PdNi₄AlP [P4/mmm], point defect Co_Pd, 1-in-4 replacement; HSE06 (remark: doubtful: the average over energy may be far from the value at the Fermi level itself, and can even change the other way); density of states within about 0.4 eV of the Fermi level: 0.185 states/eV per atom
Li₂ZnSiSeSTe₂ [P1]; PBEsol; volume: 23.8 Å³/atom
FrCuO [Cmcm], (100) surface, 12.2 Å thick film; MS0 (remark: doubtful: it includes the strain energy of another functional's geometry); surface energy: 0.20 J/m2
VSn2 [P6422]; LDA; net magnetic moment: 0.07 μB/atom